Simulation summary

Al4P3As (space group Amm2)
functional: RPBE+D3
remark: doubtful: it includes the strain energy of another functional's geometry
formation energy per atom: -0.60 eV atom⁻¹

tetragonal BaSrHfSnO6 (space group No. 129)
functional: MACE-MPA-0 (machine-learned potential)
formation energy per atom: -2.93 eV atom⁻¹

tetragonal AgPbAs (space group No. 131)
functional: r2SCAN meta-GGA
remark: doubtful: it includes the strain energy of another functional's geometry
formation energy per atom: 0.14 eV atom⁻¹

trigonal GeSi5 (space group No. 156)
functional: DFT-LDA
remark: doubtful: it includes the strain energy of another functional's geometry
formation energy per atom: 0.01 eV atom⁻¹